Simulation summary

1. a free-standing (100) film of 8 cation layers cut from tetragonal (P42/nmc) ZrO2, indexed on a 3.6 × 3.6 × 5.2 Å cell, with 3 × (O replaced by 2 F) on each face per 37 Å² cell: r2SCAN+rVV10 (remark: not checked against measurements; it may have no barrier to the lower form; rough, as the bare film leaves this phase; only metastable) ΔE$_{rxn}$ per O exchanged for 2 F (clean-slab reference, HF consumed, H$_{2}$O formed, negative if favored) -1.851 eV
2. ring-closed CH$_{2}$CH$_{2}$CH$_{2}$CH$_{2}$CH adsorbed on the silicon-terminated (10$\bar{1}$2) face of NbSi$_{2}$: RPBE//rev-vdW-DF2 (remark: the same calculation in rev-vdW-DF2 missed its lab check) ΔE$_{f}$ [CH$_{4}$(g)/H$_{2}$(g) reference] 4.59 eV
3. MFM capacitor at V = 0 (film: Pca21 Hf$_{0.5}$Zr$_{0.5}$O$_{2}$ (001), both electrodes: TiN (111) with Ti termination), 8 cation planes thick, ordered alloy, at +2% biaxial strain, rock-salt TiN strained to fit the film, abrupt single-domain model, polarization counted from cubic fluorite, at the interface that the polarization points away from: r2SCAN+rVV10 (remark: not checked against measurements) film–electrode spacing, measured from the outermost cations to the first electrode plane 2.74 Å, interface-plane rumpling on the electrode side 0.19 Å, Bader charge per unit area of the electrode half nearer the interface 6.00 e/nm², average Bader charge of the film's outermost O atoms -1.41 e, signed distance from the film's outermost cation plane to its outermost oxygen atom (outward positive) 1.64 Å
4. bare Ru(0001), bis(ethylcyclopentadienyl)ruthenium adsorbed on a full inhibitor layer of pivalic acid (bound by tBuCOOH → C5H9O2* + ½ H2; 3.8 per nm²), 1.57 nm² cell: transition-state theory on r2SCAN+rVV10 (remark: not checked against measurements; with estimated vibrations) k$_{B}$ T² d ln k$_{des}$/dT for molecular desorption at 250 °C 0.56 eV, log10 of the prefactor of molecular desorption in s⁻¹ at 250 °C 18.2, common logarithm of k$_{des}$ in s⁻¹ for the molecularly adsorbed species leaving intact at 150 °C 11.5, common logarithm of k$_{des}$ in s⁻¹ for the molecularly adsorbed species leaving intact at 250 °C 12.9
5. Pca2_1 HfO$_{2}$ (111) slab in vacuum (5 cation layers), polar axis c, with 2 H2O taken up on each face and 1 × (H⁺ taken off on the positive face and H⁺ added on the negative face) per 45 Å² cell: r2SCAN+rVV10 (remark: the same calculation in HSE06 missed its lab check; sensitive to the arrangement of H; the k-mesh can miss a band edge) ionisation energy I from bulk E$_{v}$ at the surface with positive bound charge 6.18 eV, bulk-referenced ionization potential of the negatively polarized surface 6.50 eV
6. tetragonal Al$_{3}$Ti (I4/mmm), H$_\text{i}$ diffusion, at the highest saddle for diffusion within the (001) plane, H next to 2 Al and 1 Ti: DFT-r2SCAN partial charge on hydrogen from Bader analysis -1.06 e, H Bader volume 7.1 Å3
7. 4H-SiC (P63mc), interstitial Si, net spin 0 μB at charge +4 and 1 μB at charge +3, in a metastable form at charge +3: DFT-r2SCAN (remark: one charge is never the lowest (negative U); an unsure charge correction; this method missed its lab check) (4+/3+) CTL above the VBM 1.33 eV, (4+/3+) CTL below the CBM 1.28 eV
8. gaseous SeH(SiMe3)⁻, doublet, in loosely held pieces, anion of: hydrido(trimethylsilyl)selenium: ωB97X-D3(BJ) (remark: the ion is at best metastable) zero-point energy 3.110 eV
9. isolated neutral Ca–Y atom pair, lowest electronic state found, relative to the separate atoms: scalar-relativistic Hartree-Fock (remark: not checked against measurements) interaction potential at an internuclear distance of 0.25 Å 8398.9 eV, interaction potential at an internuclear distance of 0.3 Å 5530.4 eV, interaction potential at an internuclear distance of 0.35 Å 3864.2 eV, interaction potential at an internuclear distance of 0.4 Å 2684.3 eV, interaction potential at an internuclear distance of 0.45 Å 1905.9 eV, interaction potential at an internuclear distance of 0.5 Å 1399.6 eV
10. CCl$_{4}$ on hydroxylated α-cristobalite SiO$_{2}$(101) with 4.9 Q3 silanols per nm², coverage 0.61 per nm², intact: HSE06-D3//r2SCAN+rVV10 (remark: the same calculation in r2SCAN+rVV10 missed its lab check) adsorption energy, defined as E(adsorbate/surface) − E(surface) − E(free adsorbate) -0.45 eV
11. oxygen incorporated interstitially at the coincidence phase boundary between (111)-oriented CoSi$_{2}$ and (111)-oriented cubic (3C) SiC with each terminated by Si, one solute atom per 1.10 nm², matched at 9:13 surface cells, rotated by 13.9°, SiC strained by 1.5% and 1.5%: DFT-r2SCAN (remark: not checked against measurements; an idealized interface, with no sites tried inside the SiC) minimum segregation energy over all sites, referenced to an interstitial site in bulk CoSi$_{2}$ (negative = attractive) -1.91 eV
12. rupture of the Si–Si bond in Si(SiH$_{3}$)$_{2}$(OH)-SiH$_{3}$ (a cluster representing silicon) by hydrolysis in aqueous medium with NH$_{3}$ as promoter, 3 further explicit waters, etchant at 1 mol/L, associative path: PBE0-D3(BJ)/SMD//B3LYP-D4 (remark: this method missed its lab check) Gibbs free energy of association of the separated reactants into the reactant complex at 25 °C 8.0 kJ/mol, Gibbs free energy of the first transition state (Si-O bond formation and H transfer) relative to the separated reactants at 25 °C 62.4 kJ/mol, G$_{rel}$ of the 1st intermediate (adduct, T = 25 °C, referenced to separated reactants) 51.7 kJ/mol, relative free energy of the bond-cleaved second intermediate bearing a new group on its center (25 °C, sum of isolated reactants set to zero) 40.1 kJ/mol, free energy of the third activated complex (H transfer) relative to the sum of the individual reactant free energies at 25 °C 38.1 kJ/mol, Gibbs free energy change from the separated reactants to the product complex at 25 °C -55.0 kJ/mol
13. electron-impact dissociative attachment of CF$_{3}$Br gas forming CF$_{3}$ and Br⁻: PBE0-D3(BJ)//ωB97X-D3(BJ) (remark: not checked against measurements) thermochemical threshold at 0 K -0.35 eV
14. cubic Ge (Fd$\bar{3}$m), Na interstitial at the (111) intrinsic stacking fault, charge +1, relative to its lowest site in the bulk: PBEsol on rescaled r2SCAN geometries (VASP) (remark: not checked against measurements) site energy at 1.6 Å from the fault center with 6 Ge neighbors -0.524 eV
15. zinc-blende Si$_{0.5}$Ge$_{0.5}$ (F$\bar{4}$3m), B$_\text{Si}$-V$_\text{Si}$ pair, an ordered alloy, charge -1, spin 1, about Cs symmetry, nucleus: Si with 4 Ge at 2.40 to 2.43 Å, 5.74 Å from the atom with the most spin, mean of 2 alike: DFT-HSE06 (remark: the isotropic part lacks core polarization) eigenvalue of A(²⁹Si) closest to zero -9.80 MHz, ²⁹Si hyperfine parameter A$_{2}$ (principal values ordered by magnitude) -10.7 MHz, silicon-29 hyperfine interaction along the principal axis of strongest coupling -19.8 MHz
16. B-doped wurtzite Al$_{0.75}$Sc$_{0.25}$N with B on 8.33% of cation sites, (0001) film at -2% biaxial strain, one quasi-random Al32Sc12B4N48 cell, single domain: DFT (LDA) (remark: not checked against measurements) stiffness coefficient C11 312 GPa, stiffness coefficient C12 157 GPa, stiffness coefficient C13 128 GPa, stiffness coefficient C33 275 GPa, stiffness coefficient C44 83 GPa
17. HfCp2Cl2 adsorbed on bare RuO2(110), coverage 0.85 per nm², intact: vdW-DF2 (remark: at best metastable, as a reacted form is lower in r2SCAN+rVV10) shortest interfacial Cl-Ru bond, adsorbate Cl to substrate Ru 2.67 Å
18. TiN(111), with a full layer of O in the places of the next N, and H on one O in three versus methylated amorphous SiO2 (a model of SiOCH), with 2.8 Si-CH3 and 1.4 OH per nm², initial uptake of bis(ethylcyclopentadienyl)ruthenium with no inhibitor, precursor at 10 Pa: transition-state theory on rev-vdW-DF2//r2SCAN+rVV10 (no better than guessing on published processes) (remark: this method missed its lab check on sticking probabilities; first steps on ideal surfaces, not a film's selectivity; one patch of a glass that a learned potential made; the limits are for a further step that takes 1 s or no time; the slab may have a lower form; this approach missed its lab check on selectivity; uptake on SiOCH may be too high; uptake on oxidised TiN is rough) lower bound on log₁₀(r_TiN,ox/r_SiOCH) for oxidized TiN at 150 °C 1.0, upper limit of the base-10 logarithm of the uptake rate on oxidised TiN relative to SiOCH at 150 °C 4
19. Te(tBu)2 adsorbed on bare Cu(111), coverage 0.67 per nm², intact: vdW-DF2 (remark: the same calculation in r2SCAN+rVV10 missed its lab check) adsorption energy, defined as E(adsorbate/surface) − E(surface) − E(free adsorbate) -0.90 eV
20. gaseous Rh(NH2), name: amidorhodium: ωB97M-V without VV10//ωB97X-D3(BJ) (remark: not checked against measurements) mean electronic polarisability at zero frequency 6.98 Å3
21. bilayer SnSe$_{2}$ stacked AbC AcB with one layer rotated in plane by 180°, under a vertical pressure of 4 GPa, sites lettered from the bottom, anions in capitals: rev-vdW-DF2 (remark: not checked against measurements) VBM energy with the top-side vacuum level set to zero -5.920 eV, vacuum-aligned CBM (top-side vacuum reference) -5.479 eV
22. α-Al$_{2}$O$_{3}$, Ga$_\text{Al}$, net spin 1 μB at charge -1 and 0 μB at charge -2: HISS (remark: one charge is never the lowest (negative U); such barriers missed their lab check, and real ones can be far lower) classical electron trapping barrier from configuration-coordinate potential energy curves, defect charge -1 before capture 0.01 eV, activation barrier for capture of an electron at charge -1, Marcus model 0.01 eV
23. rutile TiO$_{2}$–GeO$_{2}$ with (110) superlattice ordering, 1 and 3 cation planes in turn, stress-free, space group Pmmm, the ideal rutile cell's axes a ≤ b: r2SCAN+rVV10 (remark: not checked against measurements; functionals disagree on whether it's polar; undoped rutile TiO2 comes out much too soft) ionic polarisation using formal charges 0.0 μC cm⁻²
24. β-Si$_{3}$N$_{4}$, P$_\text{Si}$, charge +1, no free-carrier scattering, 1e20 defects/cm³, averaged over directions: HSE06 (partly with r2SCAN force constants) + T-matrix and Boltzmann transport (remark: the same calculation in r2SCAN missed its lab check on dopants that give free carriers; the defect's scattering is probably a little low; this method makes the pure crystal's conductivity far too high) added lattice thermal resistivity Δ(1/κ$_{L}$) at 300 K 0.46 m K/kW
25. oxygen vacancy in a stack of a-Al$_{2}$O$_{3}$ between two TaN(001) electrodes, 8.8 Å from the electrode's outer plane at interface 2, in the amorphous Al2O3, at a site bonded to 3 Al, 8.0×10¹³ per cm²: DFT-HSE06 (remark: one site in one model; includes another atom's leaving its site) charge state at the electrode Fermi level 0.00 e, shortest Al-Al distance across the vacancy 2.68 Å
26. amorphous In-Ga-Zn oxide (In:Ga:Zn = 2:1:2), O atom (neighbours Ga at 1.87 Å (which has 4 O), Ga at 1.97 Å (4 O), Zn at 2.05 Å (6 O), Zn at 2.06 Å (4 O)), defect-free, quenched sample 3, 1 eV broadening, energy scale calibrated to ZnO's measured peak: r2SCAN with half a core hole (remark: such values missed their lab check; a learned potential made the glass) oxygen K-edge photoabsorption onset (defined by σ reaching 0.25 Mb) 533.51 eV, O K-edge absorption centroid position in the 528–548 eV window 539.08 eV, oxygen K-edge absorption peak energy (1st of 3 peaks) 535.8 eV, energy position of oxygen K-edge XANES peak 2 of 3 538.7 eV, photon energy at the 3rd of 3 O K-edge absorption maxima 545.8 eV
27. TiN(111), with a full layer of O in the places of the next N, after adsorbing 6.5 Cl per nm², reaction Cl(g) → Cl(surface), 0.93 nm² cell: r2SCAN+rVV10 (remark: not checked against measurements; a rebuilt layer, which a real surface needn't reach) mean reaction energy between zero coverage and this coverage -3.02 eV
28. reaction AlH3(N(CH3)3)* → AlH3* + N(CH3)3* on Al/Ni-terminated NiAl(110) precovered with 8.5 CO per nm², 0.94 nm² cell: r2SCAN+rVV10//rev-vdW-DF2 (remark: the same calculation in rev-vdW-DF2 missed its lab check on clean surfaces' barriers; only an estimate, as no saddle converged) E$_{TS}$ − E$_{IS}$, with the adsorbed reactant as initial state 1.45 eV, transition-state energy referenced to the vapour-phase reactant 0.39 eV
29. peroxy linkage formed by self-trapped holes (charge state +2) in an amorphous oxide of In and Ga in the atomic ratio 1:1: HSE06 (relaxed in HSE06) (remark: a learned potential made the glass; not checked against measurements, and a related check on crystals missed) standard deviation over sites at the top of the valence band of the effective correlation energy U 0.35 eV
30. Hf-doped InGaZnO$_{4}$ (R3m, 11.1% of Ga sites substituted, 1.4×10²¹ cm⁻³), crystal with Ga and Zn in separate layers, periodic array of neutral dopants, at the undoped r2SCAN lattice, no spin-orbit coupling: LAK on r2SCAN geometries (remark: not checked against measurements) E$_{F}$ − E$_{C}$ 1.271 eV
31. zero-bias junction of w-Al$_{0.67}$Sc$_{0.33}$N(0001) with N-terminated TaN(111) on both sides, 8 cation planes thick, ordered alloy with zigzag chains of the rarer cation, rock-salt TaN strained to fit the film, abrupt single-domain model: r2SCAN+rVV10 (remark: not checked against measurements) avg. out-of-plane polar cation–anion offset (bulk) 0.50 Å
32. gaseous HfCl2: PBE0-D3(BJ) Hf-Cl bond length (central atom to ligand) 2.312 Å, q(Hf) of the central atom, IAO 0.71 e, Q$_{Bader}$ of the central Hf 1.37 e